At the harmonic transition-state theory on r²SCAN+rVV10//rev-vdW-DF2 level, the splitting of adsorbed SiF3CH3 into adsorbed SiF2CH3 and one F adatom on the Si-terminated (112) face of tetragonal MoSi2 precovered with fluorine at an areal density of 14.5 atoms/nm² (cell cross-section 1.24 nm^2) (remark: the same calculation in rev-vdW-DF2 missed its lab check on clean surfaces' barriers; the surface itself rearranges; the layer rearranges into a higher form than its reference, and a lower one may exist; an adsorbed state may be short-lived; the layer has a lower arrangement that the search missed; counts from the reactant's rearranged layer; the top may be too high, as its layer is in a higher form than the reactant's; may include a further rebuilding of the surface) shows a common logarithm of the rate constant of the back reaction in s⁻¹ per site, at 300 °C and unit coverages of -0.1.